A surface Ru atom (bonded to 3 H and 9 Ru, and to P of the adsorbate; 0.3 Å above the adsorbate-free surface's top heavy atom) beside intact adsorbed PH3 on Ru(0001), with a full layer of H in fcc hollows (coverage 0.99 per nm²) was studied in r2SCAN ΔSCF on r2SCAN+rVV10 geometries (remark: its lab check passed, but had no case like this), where its ruthenium 3d5/2 electron binding energy below the Fermi level after calibration against a single experimental peak equals 280.01 eV, its XPS chemical shift of Ru 3d5/2 from the substrate component equals 0.02 eV, its initial-state contribution to the substrate-referenced ruthenium 3d5/2 binding-energy shift equals -0.08 eV and its final-state term of ΔEB(Ru 3d5/2) relative to the substrate peak equals 0.10 eV.